formula; symmetry; case; method; result
AgNaF₂; P2₁/m, no. 11; +2% strain along [100], no Poisson relaxation; DFT-PBEsol; "energy relative to the unstrained cell 1.551 meV/atom; uniaxial stress, positive in tension 1.781 GPa"
Zn₃CuTe₄; P4̄3m, no. 215; under biaxial strain of +1% in the (110) plane; MACE-MPA-0 (machine-learned potential); "energy relative to the unstrained cell 1.240 meV/atom; mean in-plane stress, positive in tension 0.681 GPa"
ordered Mg₀.₇₅Zn₀.₂₅O; Pm3̄m, no. 221; under biaxial strain of -1% in the (001) plane; N12; "energy relative to the unstrained cell 2.049 meV/atom; mean in-plane stress, positive in tension -3.314 GPa"
Ti₂HfSiC₄; P3m1, no. 156; under biaxial strain of +1.6% in the (0001) plane; DFT-PBEsol; "energy relative to the unstrained cell 4.501 meV/atom; mean in-plane stress, positive in tension 3.444 GPa"
RuIn3; P42/mnm; +0.8% uniaxial strain along [110]; rMS-RPBEl; "energy relative to the unstrained cell 0.381 meV/atom; uniaxial stress, positive in tension 1.038 GPa"
ZrHf₂S₆; Cm, no. 8; uniaxial [100] strain of +1%; SOGGA; "energy relative to the unstrained cell 0.624 meV/atom; uniaxial stress, positive in tension 0.956 GPa"
TaLaBa₂O₆; C2/m, no. 12; under biaxial strain of -3% in the (001) plane; r2SCAN+D3(BJ); "energy relative to the unstrained cell 17.02 meV/atom; mean in-plane stress, positive in tension -5.778 GPa"
HgCd₃S₂Te₂; P3m1, no. 156; +2% strain along [0001], no Poisson relaxation; DFT (r2SCAN); "energy relative to the unstrained cell 2.960 meV/atom; uniaxial stress, positive in tension 1.543 GPa"